At the HSE06 on r2SCAN geometries level, Ga-site Cd in the core of the 30° Ga-core Shockley partial in GaSb in F-43m (Burgers vector 1/6⟨112⟩, line along ⟨110⟩, glide plane (111), core structure: glide set, with its core atoms paired along the line, one defect per 17.3 Å of line) (remark: not checked against measurements; an electronic state is unsure) shows an equilibrium charge state q at the dislocation core for E_F = E_VBM + E_g/2 of -1 e and an equilibrium charge state q in the bulk for E_F = E_VBM + E_g/2 of -1 e.

According to HSE06 on r2SCAN geometries, Ni substituting for In at the In-core Lomer edge dislocation in InP in F-43m (Burgers vector 1/2⟨110⟩, line along ⟨110⟩, glide plane (001), core structure: 5/7 ring, one defect per 16.7 Å of line) (remark: not checked against measurements; the crystal between the cell's cores is strongly sheared) has an equilibrium charge state q at the dislocation core for E_F = E_VBM + E_g/2 of 1 e, an equilibrium charge state q in the bulk for E_F = E_VBM + E_g/2 of -1 e and an ε(0/-1) − E_VBM in the bulk of 0.23 eV.

At the HSE06 on r2SCAN geometries level, substitutional N on the Ge site at a perfect screw dislocation in Ge in Fd-3m (Burgers vector 1/2⟨110⟩, line along ⟨110⟩, core structure: glide set, reconstructed with a double period, one defect per 16.1 Å of line) (remark: not checked against measurements; an electronic state is unsure) shows a most stable charge state at the dislocation core with the Fermi level 48% of the way up the gap of -1 e, a most stable charge state in the bulk with the Fermi level 48% of the way up the gap of -1 e, an ε(+1/0) − E_VBM in the bulk of 0.34 eV and an ε(0/-1) − E_VBM in the bulk of 0.36 eV.

At the HSE06 on r2SCAN geometries level, gallium impurity on silicon site at an intrinsic (vacancy-type) Frank partial dislocation in Si in Fd-3m (Burgers vector 1/3⟨111⟩, line along ⟨110⟩, fault plane (111), core structure: 5/7 ring, with every atom fourfold, one defect per 15.4 Å of line) (remark: not checked against measurements) shows an equilibrium charge state q at the dislocation core for E_F = E_VBM + E_g/2 of -1 e, an equilibrium charge state q in the bulk for E_F = E_VBM + E_g/2 of -1 e, a (+1/0) transition level above the bulk valence band maximum for the defect at the dislocation core of 0.49 eV and a (0/-1) transition level above the bulk valence band maximum for the defect at the dislocation core of 0.56 eV.

At the HSE06 on r2SCAN geometries level, an extra Ti atom in amorphous HfSiO4 (Fermi level at mid-gap) (remark: not checked against measurements; a learned potential made the glass) shows a stable charge state q of 3 e.

According to PBEsol on r2SCAN geometries, an extra Ta atom in amorphous Si2N2O (Fermi level at mid-gap) (remark: not checked against measurements; a learned potential made the glass; the guest binds to a flaw of the glass in some cells; this method may prefer other sites) has a stable charge state q of 1 e.

According to r2SCAN+rVV10 on r2SCAN geometries, amorphous InGaZnO4 with one added Pt atom (ε_F = E_g/2, referenced to the VBM) (remark: not checked against measurements; a learned potential made the glass) has a stable charge state q of 2 e.

At the HSE06 on r2SCAN geometries level, amorphous Ga2O3 with one added In atom (ε_F = E_g/2, referenced to the VBM) (remark: not checked against measurements; a learned potential made the glass) shows a stable charge state q of 3 e.

At the HSE06 on r2SCAN geometries level, interstitial Al at the C core of the basal 90° Shockley partial in SiC in P63mc (4H polytype, Burgers vector 1/3⟨1-100⟩, line along ⟨11-20⟩, glide plane (0001), core structure: glide set, with the double-period reconstruction, one defect per 12.3 Å of line) (remark: not checked against measurements) shows an equilibrium charge state q at the dislocation core for E_F = E_VBM + E_g/2 of 1 e, an equilibrium charge state q in the bulk for E_F = E_VBM + E_g/2 of 3 e, a (+3/+1) transition level above the bulk valence band maximum for the defect at the dislocation core of 0.72 eV, a (+1/-1) transition level above the bulk valence band maximum for the defect at the dislocation core of 1.75 eV and an ε(+3/+1) − E_VBM in the bulk of 2.18 eV.

According to r2SCAN+rVV10 on r2SCAN geometries, an extra Ni atom in amorphous SiBCN with 8% H (Fermi level at mid-gap) (remark: not checked against measurements; the glass is a bond-switching model; the guest binds to a flaw of the glass in some cells) has a stable charge state q of 0.00 e.

At the PBEsol on r2SCAN geometries level, amorphous Zn2SiO4 with one added Rh atom (ε_F = E_g/2, referenced to the VBM) (remark: not checked against measurements; a learned potential made the glass) shows a stable charge state q of 1 e.

According to PBEsol on r2SCAN geometries, amorphous Si2N2O with one added Sc atom (ε_F = E_g/2, referenced to the VBM) (remark: not checked against measurements; a learned potential made the glass; the guest binds to a flaw of the glass in some cells) has a stable charge state q of 1 e.